* amorphous InGaZnO4 with a low mass density of 5.24 g cm⁻³, O atom (bonded to 3 Ga; 3.04 Å from the defect) at an O vacancy holding one H (charge -1; as H on metal; the missing O was bonded to 2 In and 1 Ga; nearest metals In at 1.6 Å, In at 2.0 Å, In at 2.9 Å, In at 3.5 Å and Ga at 3.5 Å): r2SCAN meta-GGA (remark: not checked against measurements; a learned potential made the glass; metals trap two of the electrons, and in HSE06 such forms are almost never as stable as charge +1; without the cell's charged background, about 0.2 eV higher per unit of positive charge; with the core hole its sign may differ) initial-state O 1s binding-energy shift (relative to its element's mean in the defect-free film) 0.77 eV, initial-state O 1s binding-energy shift (relative to the same atom without the defect) 0.14 eV
* amorphous SiO2 with 1.4 × 10¹⁴ free OH groups/cm², etch step (*O)3Si(OH) + HF(g) + HF(g) → (*O)2SiF(OH) + *OH + HF(g) (HF breaking the Si-O back bond, with a second HF as the proton's relay), Si site, reactant r(Si-O) = 1.62, 1.64, 1.64, 1.66 Å, rupture of the 1.66 Å bond, A_cell = 1.45 nm²: HSE06-D3(BJ)//r2SCAN+rVV10 with a ωB97M-V cluster correction (remark: r2SCAN+rVV10 missed its lab check on barriers; a higher saddle may lie on the way; one patch of a glass that a learned potential made; one site of one small amorphous model; other bonds change too; the surface is metastable, as it has a lower form) activation barrier (from the adsorbed state) 1.50 eV, transition-state energy (relative to the separated reactants) 0.31 eV, reverse barrier (from the adsorbed products) 3.03 eV